Computed values

With r²SCAN, we obtain for Sc5Ga5Al2 (C2/m) a resistivity times mean free path along worst axis of 30.7 ×10⁻¹⁶ Ω m². Calculations on monoclinic BaPdSi (#14) with r²SCAN yield a resistivity times mean free path along worst axis of 60.1 ×10⁻¹⁶ Ω m². With r²SCAN, we obtain for tetragonal Mg12Y (#139) a resistivity times mean free path along worst axis of 22.2 ×10⁻¹⁶ Ω m². With r²SCAN, we obtain for orthorhombic Ca2GaPd2 (#71) a resistivity times mean free path along worst axis of 34.4 ×10⁻¹⁶ Ω m². With r²SCAN, we obtain for tetragonal HfMoTiZn (#99) a resistivity times mean free path along worst axis of 15.0 ×10⁻¹⁶ Ω m². Calculations on tetragonal Cu2MgPd (#123) with r²SCAN yield a resistivity times mean free path along worst axis of 19.5 ×10⁻¹⁶ Ω m². Calculations on tetragonal Ca2Ga4SiZn3 (#115) with r²SCAN yield a resistivity times mean free path along worst axis of 143 ×10⁻¹⁶ Ω m². Calculations on monoclinic Mo5Nb5W2 (#12) with r²SCAN yield a resistivity times mean free path along worst axis of 9.00 ×10⁻¹⁶ Ω m². With r²SCAN, we obtain for monoclinic CoCu2Sc8 (#12) a resistivity times mean free path along worst axis of 58.5 ×10⁻¹⁶ Ω m² and a spin polarisation of current of 50 %. With r²SCAN, we obtain for monoclinic Co2Fe6Mn (#12) a resistivity times mean free path along worst axis of 12.6 ×10⁻¹⁶ Ω m² and a spin polarisation of current of 68 %. With r²SCAN, we obtain for Nb2V4W5 (P-1) a resistivity times mean free path along worst axis of 10.2 ×10⁻¹⁶ Ω m². Calculations on tetragonal CoGa2Ru (#123) with r²SCAN yield a resistivity times mean free path along worst axis of 17.8 ×10⁻¹⁶ Ω m².